r²SCAN+rVV10 run on amorphous Sn53Al36Zn11 oxide (remark: a learned potential made the glass) finished: mass density = 5.452 g/cc, E-modulus = 137 GPa, average coordination number of the cations = 5.25, average bond length d_avg = 1.980 Å, formation energy per atom (E_form) = -2.21 eV/atom
r²SCAN+rVV10 run on glassy boron-nitrogen-hydrogen (59 at.% B, 33 at.% N and 8 at.% H, ρ = 2.444 g/cm³) (remark: a learned potential made the glass) finished: E-modulus = 286 GPa, mean coordination number = 3.85, average bond length d_avg = 1.590 Å, formation energy per atom (E_form) = -0.529 eV/atom, pressure P = 3.8 GPa
r2SCAN run on melt-quenched amorphous Co0.71Zr0.07B0.22 (remark: a learned potential made the glass) finished: mass density = 8.093 g/cc, mean coordination number = 12.0, average bond length d_avg = 2.444 Å, formation energy per atom (E_form) = -0.0569 eV/atom
r2SCAN run on glassy Zn0.66In0.34Ox (remark: a learned potential made the glass) finished: εs = 13.5
r²SCAN with HSE06's shift run on glassy Zn0.63Ge0.2Sn0.17O1.37 (remark: a learned potential made the glass) finished: refractive index n at λ = 633 nm = 1.979
r²SCAN with HSE06's shift run on glassy Si0.9Sr0.1O1.9 (remark: a learned potential made the glass) finished: calculated Tauc gap energy ET = 7.08 eV, refractive index n at λ = 633 nm = 1.496
r²SCAN with HSE06's shift run on glassy Al0.48Zr0.35Hf0.17O1.76 (remark: a learned potential made the glass) finished: calculated Tauc gap energy ET = 5.36 eV, refractive index n at λ = 633 nm = 1.958
r2SCAN run on glassy Ti0.48Ta0.25Nb0.07Te0.2O2.16 (remark: a learned potential made the glass) finished: εs = 24.3
r²SCAN+rVV10 run on amorphous Ta61Nb33W6 oxide (remark: a learned potential made the glass) finished: mass density = 6.133 g/cc, E-modulus = 76.8 GPa, average coordination number of the cations = 5.61, average bond length d_avg = 1.953 Å, formation energy per atom (E_form) = -2.90 eV/atom
r²SCAN+rVV10 run on glassy silicon lanthanum magnesium oxynitride (La/(Si+La+Mg) = 0.16, Mg/(Si+La+Mg) = 0.14, N/(N+O) = 0.69) (remark: a learned potential made the glass) finished: mass density = 3.701 g/cc, E-modulus = 146 GPa, average coordination number of the cations = 4.52, average bond length d_avg = 1.977 Å, formation energy per atom (E_form) = -1.79 eV/atom
r²SCAN+rVV10 run on glassy hafnium aluminum lanthanum oxynitride (Al/(Hf+Al+La) = 0.4, La/(Hf+Al+La) = 0.13, N/(N+O) = 0.27) (remark: a learned potential made the glass) finished: mass density = 6.975 g/cc, E-modulus = 140 GPa, average coordination number of the cations = 5.39, average bond length d_avg = 2.091 Å, formation energy per atom (E_form) = -2.96 eV/atom
r2SCAN run on amorphous Ge24Sb20Te56 (remark: a learned potential made the glass) finished: εs = 36.7
r2SCAN run on glassy Al0.65Zr0.23Hf0.06La0.06O1.65 (remark: a learned potential made the glass) finished: εs = 13.7
r2SCAN run on SiO2-B2O3-Li2O glass (molar ratio 79.5:15.1:5.4) (remark: a learned potential made the glass) finished: εs = 4.24
r²SCAN with HSE06's shift run on glassy zirconium strontium oxynitride (Sr/(Zr+Sr) = 0.27, N/(N+O) = 0.27) (remark: a learned potential made the glass) finished: calculated Tauc gap energy ET = 3.40 eV, refractive index n at λ = 633 nm = 2.267
HSE06 run on amorphous As47Sb11.5Se41.5 (remark: a learned potential made the glass) finished: calculated bandgap without tail states = 1.89 eV
r2SCAN run on amorphous Ge23Te44Se33 (remark: a learned potential made the glass) finished: εs = 17.0
r²SCAN+rVV10 run on glassy Ta0.55Ba0.45O1.82 (remark: a learned potential made the glass) finished: mass density = 6.733 g/cc, E-modulus = 55.4 GPa, average coordination number of the cations = 6.51, average bond length d_avg = 2.403 Å, formation energy per atom (E_form) = -3.22 eV/atom
r²SCAN+rVV10 run on glassy Ta0.71Ti0.29O2.35 (remark: a learned potential made the glass) finished: mass density = 6.706 g/cc, E-modulus = 94.6 GPa, average coordination number of the cations = 5.57, average bond length d_avg = 1.952 Å, formation energy per atom (E_form) = -3.08 eV/atom
r²SCAN with HSE06's shift run on glassy hafnium zirconium magnesium strontium oxynitride (Zr/(Hf+Zr+Mg+Sr) = 0.34, Mg/(Hf+Zr+Mg+Sr) = 0.12, Sr/(Hf+Zr+Mg+Sr) = 0.08, N/(N+O) = 0.06) (remark: a learned potential made the glass) finished: calculated Tauc gap energy ET = 4.49 eV, refractive index n at λ = 633 nm = 2.100
r²SCAN with HSE06's shift run on glassy Hf0.75Sr0.25O1.75 (remark: a learned potential made the glass) finished: calculated Tauc gap energy ET = 5.55 eV, refractive index n at λ = 633 nm = 1.991
r²SCAN with HSE06's shift run on glassy Si0.7Zr0.23Ca0.07O1.93 (remark: a learned potential made the glass) finished: calculated Tauc gap energy ET = 5.92 eV, refractive index n at λ = 633 nm = 1.641
r2SCAN run on amorphous Si63Sr21Y9Ca7 oxynitride with 17% N (remark: a learned potential made the glass) finished: εs = 9.03
r2SCAN run on glassy Al0.63Hf0.3Ti0.07O1.69 (remark: a learned potential made the glass) finished: εs = 12.0